r2SCAN meta-GGA gives SrPtAuAl5 (No. 44) a plasma frequency of 5.08 eV, a r.m.s. Fermi speed of 8.87 ×10⁵ m/s, a λ × ρ_0 of 17.7 ×10⁻¹⁶ Ω m², a smallest intraband plasma frequency of 4.82 eV, a highest plasma frequency ω_p in any direction of 5.50 eV and a ρλ product along the best axis of 15.2 ×10⁻¹⁶ Ω m².